First-principles data

Q: What does r2SCAN meta-GGA give for H2MgHgO2F2 in Pm (remark: doubtful: the cell and its end members may not have kept one structure)?
A: The energy of mixing from HMgOF and HHgOF in the Pmn21 structure is 13.70 meV/atom.